First-principles data

r²SCAN gives Sc$_4$Ga$_4$O$_{11}$ (P1) a r2SCAN phonon thermal conductivity in the a direction at 300 K from Boltzmann transport theory of 2.82 W m-1 K-1, a phonon thermal conductivity along b at 300 K from r²SCAN Boltzmann transport calculations of 2.99 W m-1 K-1, a phonon thermal conductivity along the c axis at 300 K from r2SCAN Boltzmann transport calculations of 2.72 W m-1 K-1, a phonon mean free path at 50% cumulative lattice thermal conductivity at 300 K (BTE, r2SCAN) of 17.3 nm, a Tr(κ$_L$)/3 of the isotopically pure material at 300 K (BTE, r2SCAN functional) of 2.85 W m-1 K-1 and a four-phonon contribution to the total scattering rate of heat-carrying phonons at 300 K (BTE, r2SCAN) of 10.5 %.
r²SCAN gives Y2PtSe (Cmcm) (remark: without scattering by electrons; metallic, and in good metals electrons carry most of the heat; the lattice part leaves out scattering by electrons, so may be too high) a r2SCAN phonon thermal conductivity in the a direction at 300 K from Boltzmann transport theory of 5.12 W m-1 K-1, a phonon thermal conductivity along b at 300 K from r²SCAN Boltzmann transport calculations of 2.33 W m-1 K-1, a phonon thermal conductivity along the c axis at 300 K from r2SCAN Boltzmann transport calculations of 5.45 W m-1 K-1, a Tr(κ$_L$)/3 of the isotopically pure material at 300 K (BTE, r2SCAN functional) of 4.37 W m-1 K-1 and a κ$_L$ along the highest-κ direction at 300 K (r2SCAN, BTE) of 5.45 W m-1 K-1.
r²SCAN predicts that U$_2$Fe$_3$Si (P6$_3$/mmc) has a highest magnetic moment on any atom of 2.17 Bohr magnetons, a μ_0M_s of 0.19 T and a magnitude of the spin polarisation P at the Fermi energy of 48 %.
r²SCAN predicts that Ti$_2$W (P-3m1) has a B$_0$ of 165 GPa.